Simulation summary

formula; symmetry; method; result
AlIn₃N₂Sb₂; Pm, No. 6; r²SCAN; average volume per atom 20.5 Å³/atom
CuRu₂Nb; P4/mmm, No. 123; PET-OMat-S (machine-learned potential); lowest Γ-point phonon frequency excluding acoustic modes (imaginary reported as negative) 131.7 cm^-1